{"formula": "NH3* → NH2* + H* on Ir(211) precovered with 9.1 NH/nm²", "case": "surface cell area 1.09 nm²", "xc": "optB88-vdW//rev-vdW-DF2", "remark": "not checked against measurements; the layer rearranges into a higher form than its reference, and a lower one may exist", "energy change of the surface reaction, each species adsorbed on its own [eV]": 0.54}
{"formula": "a-In–Ga–Zn–O with cation ratio In:Ga:Zn = 3:2:1", "case": "Ga atom (bonded to 4 O; to 5 O without the defect; 3.87 Å from the defect) at an O vacancy with one H 6.8 Å away (charge +1; as H on metal; the missing O was bonded to 2 In, 1 Ga and 1 Zn; the metals nearest to the vacant site are Zn at 1.9 Å, In at 1.9 Å, Ga at 2.3 Å, In at 2.5 Å and In at 3.4 Å)", "xc": "LAK on r2SCAN geometries", "remark": "such values missed their lab check; a learned potential made the glass; includes a lasting rearrangement of the glass", "quadrupole interaction constant C_Q of the ⁷¹Ga nucleus [MHz]": 20.2}
{"formula": "Pbcn ZrO2 (100) slab in vacuum (6 cation layers)", "case": "bare slab, Miller indices for a 5.0 × 5.6 × 5.2 Å cell", "xc": "r2SCAN+rVV10", "remark": "the same calculation in HSE06 missed its lab check; the Pbcn crystal isn't quite a minimum; it may have no barrier to the lower form; only metastable; the k-mesh can miss a band edge", "ionization energy from the bulk VBM averaged over both surfaces [eV]": 7.89}
{"formula": "zinc and germanium co-doped zinc blende AlN, 25 at.% Zn and 25 at.% Ge on the cation sublattice", "case": "stress-free, Al24Zn12Ge12N48 SQS supercell, one configuration", "xc": "r2SCAN+rVV10", "remark": "the same calculation in HSE06 missed its lab check", "calculated VBM–CBM gap (counting any defect levels) [eV]": 1.82}
{"formula": "supported 4-atom Pd cluster on hydroxylated m-HfO2(-111) bearing 2.3 terminal and 2.3 bridging OH groups per square nanometre", "case": "no reaction with the surface", "xc": "HSE06+D3(BJ)//r2SCAN+rVV10", "remark": "the same calculation in r2SCAN+rVV10 missed its lab check; may include a change of the surface itself", "E(heaped or upright) − E(flat-lying) [eV]": -0.57}
{"formula": "TiSi", "sg": "Pnma", "case": "P migration by the interstitial mechanism, in the slowest direction, along [001]", "xc": "RPBE + harmonic transition-state theory on rescaled r2SCAN geometries and vibrations", "remark": "not checked against measurements; most of the impurity would be trapped at vacancies, so a measured diffusivity would be lower", "base-10 logarithm of the diffusivity D (m²/s) at 100 °C": -34.1, "base-10 logarithm of the diffusivity D (m²/s) at 400 °C": -21.6, "base-10 logarithm of the diffusivity D (m²/s) at 800 °C": -15.9, "Arrhenius activation energy Ea of diffusion at 400 °C [eV]": 2.07, "log10 D0 (D0 in m²/s, T = 400 °C)": -6.2}
{"formula": "gas-phase dissociative ionization e⁻ + ZrCp(NMe2)2 → ZrCp(NMe2) + NMe2⁺ (rearranged) + 2 e⁻", "xc": "ωB97M-V//ωB97X-D3(BJ)", "remark": "not checked against measurements", "thermochemical threshold Eth(0 K) [eV]": 9.63}
{"formula": "monolayer GaInTe3 in the α-In2Se3 structure with atomic sequence Te–Ga–Te–In–Te from bottom to top", "case": "polar AbBaC arrangement at its own equilibrium lattice, where the polar form has its tetrahedrally coordinated metal below", "xc": "DFT (LDA)", "remark": "not checked against measurements; the gap closes away from the polar form, so it's sensitive to the k-mesh", "energy relative to the polar phase [meV per 5-atom cell]": 16.64}
{"formula": "Mo(110)/a-Al2O3/Mo(110) (+6.2 O/nm²)", "case": "Al atom (bonded to 4 O at 1.76 to 2.04 Å and 1 N at 1.85 Å; bonded to the added N; 2.6 Å into the amorphous Al2O3 from the electrode's outer plane) at N on O's site (1.0 Å outside the electrode's outer plane) in a stack", "xc": "r2SCAN ΔSCF", "remark": "atoms' shifts narrowly missed their lab check; one small model of the interface; the stack has a lower, rebuilt form; includes a wider rearrangement of the stack; atoms move off their sites; the frozen core made Al's shifts 12% off in test molecules", "Al 2p BE shift vs. the same atom without the defect [eV]": -0.39}
{"formula": "clean h-La2O3(0001) surface", "case": "band of the Hf-O stretch of O bonded to Hf and three La (mixed with the La-O stretch of O bonded to Hf and three La; Hf-O stretch of O bonded to Hf and two La; one mode per cell) at the reacting site after the step HfCl4 → HfCl3* + Cl*, cell area 1.2 nm²", "xc": "r2SCAN+rVV10", "remark": "other bonds also changed, which the equation doesn't show; the product may have lower forms", "average length of the bonds undergoing the stretching vibration [Å]": 1.996, "interatomic force constant along the bond axis, from the Cartesian Hessian [eV/Å²]": 13.0, "assigned motion's contribution to the vibrational band [%]": 44}
{"formula": "gas-phase reaction of Sn(N(CH3)2)4 with HCOOH to form Sn(N(CH3)2)3(HCOO) and HN(CH3)2", "xc": "ωB97X-D3(BJ)", "reacting Sn-N bond length in reactant 1 [Å]": 2.01, "Mayer bond order of the reacting Sn-N bond in the first reactant": 0.87, "first reactant's Hirshfeld charge on tin [e]": 0.66, "length of the reacting H–O bond in the second reactant [Å]": 0.97, "H–O Mayer bond order in the second reactant (reacting bond)": 0.95}
{"formula": "RuSi", "sg": "Pm-3m", "case": "stretched along [111] with all other stress components relaxed to a constant 4 GPa hydrostatic pressure, stress and strain in excess of their hydrostatic values", "xc": "DFT (r2SCAN)", "remark": "not checked against measurements; in r2SCAN an instability sets in before the peak", "ideal tensile strength (first maximum of the true stress) [GPa]": 23.5, "engineering strain corresponding to the ideal tensile strength [%]": 22.5}
{"formula": "Ge4SeS3", "sg": "P-1", "case": "antimony dopant on a selenium site (SbSe), atomically ordered alloy", "xc": "DD-RSH-CAM", "remark": "may be too deep; a less sure level; this method missed its lab check", "trap level Et − Ev (+1/0) [eV]": 0.11, "trap depth Ec − Et (+1/0) [eV]": 1.46}
{"formula": "P-4m2 phase of Si3Ge with vanadium substituted for 2.08% of its silicon atoms (7.5×10²⁰ dopants per cm³)", "case": "ordered alloy, periodic neutral dopants, 2Si+2Ge neighbor site, undoped r2SCAN lattice parameters, site sym. mm2, w/o SOC", "xc": "TASK on r2SCAN geometries", "remark": "not checked against measurements; another form is close in energy, and other methods may prefer it", "calculated majority-spin in-gap impurity band centroid above the valence band edge [eV]": 0.15, "calculated lower edge of the majority-spin in-gap impurity band relative to the VBM [eV]": 0.05, "calculated height of the majority-spin in-gap dopant band top above the VB edge [eV]": 0.22, "electron filling of the in-gap majority-spin dopant band [%]": 7, "percentage vanadium character of the dopant-induced in-gap band in the majority spin channel [%]": 85, "degree of localisation of the majority-spin in-gap impurity band on the atoms neighbouring V [%]": 3}
{"formula": "amorphous HfO2 on monolayer WS2", "case": "Hf atom (bonded to 6 O at 1.95 to 2.68 Å; 2.5 Å from the defect's centre; 2.5 Å into the amorphous HfO2 from the interface) at an O vacancy (charge +2; 1.1 Å into the amorphous HfO2 from the interface) in a stack", "xc": "HSE06 ΔSCF on HSE06+D3(BJ) geometries", "remark": "atoms' shifts narrowly missed their lab check; one small model of the interface; atoms move off their sites; the defect has rebonded away from its first site; the frozen core made Hf's shifts 21% too large in test molecules", "Hf 4f BE shift vs. the same atom without the defect [eV]": 0.97}
{"formula": "O-substituted N dangling bond (two Si neighbours) near the Si2N2O/Si(001) interface", "case": "0.4 Å into the a-Si2N2O from interface 1", "xc": "HISS", "remark": "one site in one model; one charge is only metastable; the same calculation in HSE06 missed its lab check", "ε(+2/0) − E_VBM, Si [eV]": -0.25, "ε(+1/0) − E_VBM, Si [eV]": -1.18}
{"formula": "Ga2O3 in non-crystalline form", "case": "one triplet O2 molecule", "xc": "transition-state theory on PBE0-D3(BJ) on r2SCAN+rVV10 geometries", "remark": "not checked against measurements; a learned potential made the glass; the search can miss sites where the gas takes an electron or reacts; uncertain by an order of magnitude or more; a real film may be far more permeable; in some cells the gas only turns or shifts at the saddle, or the gas is partly an ion, which semilocal DFT favours, or some of the gas's spin passes to the glass, or the barrier is only a lower bound for its path, or a lower path may be missing", "5-cell median of log₁₀ permeability at 25 °C in the dilute limit, with permeability in mol·m/(m²·s·Pa)": -78.5, "5-cell median of log₁₀ permeability at 200 °C in the dilute limit, with permeability in mol·m/(m²·s·Pa)": -55.4, "5-cell median of log₁₀ permeability at 400 °C in the dilute limit, with permeability in mol·m/(m²·s·Pa)": -43.6}
{"formula": "second transition state in the aqueous cleavage of the Si-H bond of SiH(GeH3)(OH)-H (a cluster model of SiGe) by HF", "case": "3 further explicit waters, etchant at 1 mol/L, associative path; at this point: Si-H breaks and H transfer", "xc": "B3LYP-D4/C-PCM", "Si–H distance to the leaving group [Å]": 1.741, "magnitude of the imaginary frequency ν‡ [cm⁻¹]": 938}
{"formula": "reaction Co(acac)2* → Co(CH3C(O)CHC(CH2)O)(acac)* + H* on Si-terminated CoSi2(111) precovered with 6.1 Co per nm²", "case": "1.49 nm² cell, acac: acetylacetonate", "xc": "harmonic transition-state theory on r2SCAN+rVV10//rev-vdW-DF2", "remark": "the same calculation in rev-vdW-DF2 missed its lab check on clean surfaces' barriers; may include the slab's own magnetism; may be too fast, as any rise to the separated fragments isn't counted; may be bound too weakly, as this method favours another spin", "log₁₀ of the forward rate constant kf (s⁻¹) at 200 °C": 4.8, "log₁₀ of the forward rate constant kf (s⁻¹) at 300 °C": 6.1, "log₁₀ of the forward rate constant kf (s⁻¹) at 400 °C": 6.9}
{"formula": "amorphous In-Ga oxide (In:Ga = 1:1)", "case": "O atom (neighbours Ga at 1.84 Å (which has 4 O), In at 2.08 Å (5 O), In at 2.14 Å (5 O); 3.66 Å from the defect) at an O vacancy (charge +2; the missing O was bonded to 1 In and 2 Ga; nearest metals Ga at 1.7 Å, Ga at 1.8 Å, In at 2.1 Å, Ga at 2.9 Å and Ga at 3.2 Å), 1 eV broadening, energy scale calibrated to ZnO's measured peak", "xc": "LAK with a full core hole on r2SCAN geometries", "remark": "such values missed their lab check; a learned potential made the glass; includes a lasting rearrangement of the glass", "O K-edge absorption threshold (taken at a cross-section of 0.25 Mb) [eV]": 531.97, "normalized first moment of the O K-edge XAS spectrum over 528–548 eV [eV]": 538.40, "photon energy at the only peak of the oxygen K-edge X-ray absorption spectrum [eV]": 533.5}
{"formula": "Ta", "sg": "Im-3m", "case": "Nb solute substituting for Ta at the 71° mixed dislocation with Burgers vector 1/2⟨111⟩, dislocation with b = 1/2⟨111⟩ lying along ⟨111⟩ in the (110) slip plane, defect–image distance 8.5 Å along the line", "xc": "DFT (PBEsol)", "remark": "the same calculation in r2SCAN missed its lab check", "defect–dislocation interaction energy, with attraction counted as positive [eV]": 0.05}
{"formula": "substitutional Al on Ni sites at the (111) twin boundary of MnP-type NiSi", "case": "one impurity atom per 1.14 nm²", "xc": "RPBE", "remark": "not checked against measurements", "energy change on moving the solute from a substitutional site in bulk NiSi to the most stable segregation site [eV]": -1.16}
{"formula": "Si-I", "case": "complex of a substitutional selenium atom and a substitutional arsenic atom (SeSi–AsSi), ground-state configuration in each charge state", "xc": "hybrid DFT (HSE06)", "V_rel (q = +1, EF = VBM) [Å3]": 8.5, "relaxation volume in charge state +1 with the Fermi level at the conduction band minimum [Å3]": 5.6, "rate of change of the formation energy with equibiaxial tensile strain in (001), charge +1, Fermi level at the top of the valence band [meV/%]": -65, "dE_f/dε for uniaxial stress ∥ [110] (ε > 0 in tension, q = +1, EF = E_VBM, min. over orientations) [meV/%]": -76, "strain coefficient of the formation energy (tension positive) for uniaxial loading along [110] with free lateral relaxation, most positive over orientations, charge +1, Fermi level at EV [meV/%]": 15}
{"formula": "a single Bi adatom on bare MgO(100)", "case": "unreacted with the surface", "xc": "r2SCAN+rVV10", "remark": "this method missed its lab check", "atomic binding energy to the surface, referenced to the atom in vacuum (positive if bound) [eV]": 0.41}